Calculated properties

DFT-PBEsol run on rhombohedral RuLa2BaO6 in R-3, no. 148 finished: lattice parameter a = 6.247 Å, lattice constant c = 13.80 Å
DFT (r2SCAN) run on orthorhombic Al4CuRu4Nb in Amm2, no. 38 finished: lattice parameter a = 3.100 Å, b = 4.220 Å, lattice constant c = 21.01 Å
DFT (r2SCAN) run on MgCdHg2Se4 in I-42m finished: lattice parameter a = 6.129 Å, lattice constant c = 12.14 Å
DFT (r2SCAN) run on tetragonal VGeO4 in I-4, no. 82 finished: lattice parameter a = 5.127 Å, lattice constant c = 8.130 Å
r²SCAN+D3(BJ) run on monoclinic Hf2Se3Te in C2/m, no. 12, Sb_Te center, 1-in-4 replacement finished: lattice parameter a = 26.59 Å, b = 3.761 Å, lattice constant c = 6.572 Å, average nearest-neighbor distance at the 3-coordinate dopant site = 2.874 Å, ΔV_atom/V_atom = -1.077 %
hybrid DFT (HSE06) run on huanzalaite (magnesium tungstate), Ir_W center, 1-in-8 replacement finished: lattice parameter a = 4.680 Å, b = 5.673 Å, lattice constant c = 4.934 Å, average nearest-neighbor distance at the 6-coordinate dopant site = 1.923 Å, ΔV_atom/V_atom = -0.116 %
DFT (r2SCAN) run on tetragonal Sn3Pd12Mo in P4/mmm, no. 123, Ga_Sn center (site 1 of 2), 1-in-6 replacement finished: lattice parameter a = 3.963 Å, lattice constant c = 15.88 Å, average nearest-neighbor distance at the 12-coordinate dopant site = 2.785 Å, ΔV_atom/V_atom = -1.027 %
DFT (r2SCAN) run on TiCr in P63/mmc, V substituting for Cr, 1 in 18 finished: lattice parameter a = 4.866 Å, lattice constant c = 8.280 Å, average nearest-neighbor distance at the 6-coordinate dopant site = 2.504 Å, ΔV_atom/V_atom = 0.436 %